First-principles data

cesium persulfate in P21/c
functional: r2SCAN
B/G: 2.13
longitudinal wave speed cL: 2.85 km s⁻¹
transverse elastic wave velocity vt: 1.53 km s⁻¹
Debye velocity: 1.71 km s⁻¹
Debye temperature: 193 K
minimum lattice thermal conductivity: 0.47 W/m·K

Sr2MgPd2Zn in Ibam
functional: r2SCAN
remark: metallic, and in good metals electrons carry most of the heat
B/G: 2.17
longitudinal wave speed cL: 3.49 km s⁻¹
transverse elastic wave velocity vt: 1.86 km s⁻¹
Debye velocity: 2.08 km s⁻¹
Debye temperature: 213 K
minimum lattice thermal conductivity: 0.48 W/m·K

Sr6Sb3P in P21/c
functional: r²SCAN+rVV10
B/G: 2.28
longitudinal wave speed cL: 3.56 km s⁻¹
transverse elastic wave velocity vt: 1.87 km s⁻¹
Debye velocity: 2.09 km s⁻¹
Debye temperature: 184 K
minimum lattice thermal conductivity: 0.36 W/m·K

double perovskite Ba2MnMoO6
functional: r²SCAN+U
B/G: 1.95
longitudinal wave speed cL: 5.98 km s⁻¹
transverse elastic wave velocity vt: 3.30 km s⁻¹
Debye velocity: 3.68 km s⁻¹
Debye temperature: 457 K
minimum lattice thermal conductivity: 1.2 W/m·K

La2Pt5Cu5 in Pmmm
functional: r2SCAN
remark: metallic, and in good metals electrons carry most of the heat
B/G: 2.41
longitudinal wave speed cL: 4.37 km s⁻¹
transverse elastic wave velocity vt: 2.26 km s⁻¹
Debye velocity: 2.53 km s⁻¹
Debye temperature: 293 K
minimum lattice thermal conductivity: 0.75 W/m·K

copper selenite in Pbca
functional: r2SCAN
B/G: 1.95
longitudinal wave speed cL: 4.65 km s⁻¹
transverse elastic wave velocity vt: 2.57 km s⁻¹
Debye velocity: 2.86 km s⁻¹
Debye temperature: 363 K
minimum lattice thermal conductivity: 0.99 W/m·K

AgMn2S4 in Fd-3m
functional: r2SCAN
remark: metallic, and in good metals electrons carry most of the heat
B/G: 4.24
longitudinal wave speed cL: 4.90 km s⁻¹
transverse elastic wave velocity vt: 2.08 km s⁻¹
Debye velocity: 2.35 km s⁻¹
Debye temperature: 262 K
minimum lattice thermal conductivity: 0.71 W/m·K

Y3Pd4Ga2 in C2/m
functional: r2SCAN
remark: metallic, and in good metals electrons carry most of the heat
B/G: 5.33
longitudinal wave speed cL: 4.00 km s⁻¹
transverse elastic wave velocity vt: 1.55 km s⁻¹
Debye velocity: 1.76 km s⁻¹
Debye temperature: 193 K
minimum lattice thermal conductivity: 0.54 W/m·K